{"formula": "Ag3Au3O4", "sg": "R-3m", "case": "+3.6% uniaxial strain along [0001]", "xc": "r2SCAN meta-GGA", "unit-cell edge length a [angstrom]": 6.506, "c [angstrom]": 13.80, "D_calc [g/cm^3]": 9.634, "nearest-neighbor distance averaged over all atoms [angstrom]": 2.022, "distance from silver to the closest atom in its first coordination shell [angstrom]": 2.025, "longest center-to-vertex distance in the Ag coordination polyhedron [angstrom]": 2.025}
{"formula": "Ag4In2Sn", "sg": "R-3m", "xc": "DFT (PBEsol)", "atomic volume [A^3/atom]": 19.8}
{"formula": "CsCdGaP2", "sg": "C2/m", "xc": "r2SCAN meta-GGA", "average electron effective mass [mₑ]": 0.19}
{"formula": "ZrTiCo2", "sg": "Fm-3m", "xc": "r2SCAN meta-GGA", "D(E) averaged from about 0.2 eV below to about 0.2 eV above E_F [states/eV per atom]": 0.592, "Fermi-surface average of v_F [10⁵ m/s]": 3.607, "DOS spin polarization near E_F [%]": 55.26, "maximum atom-resolved spin moment [μB]": 1.444}
{"formula": "Mn3FePt4", "sg": "P4/mmm", "xc": "HSE06 hybrid DFT", "remark": "not the ground state; doubtful: it includes the strain energy of another functional's geometry", "formation energy from the elements [eV per atom]": -0.67}
{"formula": "NaPbCoH6", "sg": "Cm", "xc": "DFT (PBEsol)", "average distance from the Na site to its 9 nearest neighbors [angstrom]": 2.397}
{"formula": "FeTi2Si2", "sg": "P4/mbm", "case": "on the lattice of FeTi2Ge2", "xc": "WC", "net magnetization [μB per atom]": 0.22}
{"formula": "Bi2Sb2STe5", "sg": "R3m", "xc": "rSCAN", "remark": "doubtful: it includes the strain energy of another functional's geometry", "formation energy from the elements [eV per atom]": -0.19}
{"formula": "TiTaMoCo", "sg": "Imm2", "xc": "r2SCAN meta-GGA", "bulk modulus B [GPa]": 185}
{"formula": "Cr2GaN", "sg": "R3m", "case": "spins ferromagnetic", "xc": "AM05", "net magnetization [μB per atom]": 0.06}
{"formula": "Sr2Co3Sb4", "sg": "P-4m2", "xc": "PET-OMat-S (machine-learned potential)", "remark": "without LO-TO splitting", "maximum zone-center phonon frequency (no LO-TO splitting) [cm-1]": 260}
{"formula": "Sr4Ag3Sn", "sg": "Pmm2", "case": "+3% biaxial strain in the (001) plane", "xc": "r2SCAN meta-GGA", "atomic volume [A^3/atom]": 33.8}
{"formula": "Hf4IrZn3", "sg": "Pmmm", "xc": "HSE06 hybrid DFT", "bulk modulus B [GPa]": 136}
{"formula": "Cd4BeSTe4", "sg": "R3m", "xc": "r2SCAN meta-GGA", "atomic volume [A^3/atom]": 30.6}
{"formula": "orthorhombic nickel germanide", "sg": "Pnma", "case": "+3.6% shear strain between [100] and [001]", "xc": "SOGGA11", "D(E) averaged from about 0.2 eV below to about 0.2 eV above E_F [states/eV per atom]": 0.328}
{"formula": "Sn6TeSe", "sg": "Pmm2", "case": "+1.6% biaxial strain in the (010) plane", "xc": "DFT (PBEsol)", "remark": "doubtful", "D(E) averaged from about 0.4 eV below to about 0.4 eV above E_F [states/eV per atom]": 0.412, "ΔE vs. the undeformed cell [meV atom⁻¹]": 4.784}